Calculations on a Si atom (in BrSi; bonded to Br, and to 4 Mo of the surface) of reacted SiBr4 (split into BrSi (on Mo) and 3 × Br (on Mo)) on adsorbate-free Mo(110) (coverage 0.89 per nm²) with r2SCAN+rVV10 (remark: other products may be lower) yield a bond length Si-Br of 2.23 Å, a shortest bond length Si-Mo (to the surface) of 2.44 Å, a longest bond length Si-Mo (to the surface) of 2.78 Å and a height above the adsorbate-free surface's top heavy atom of 1.8 Å.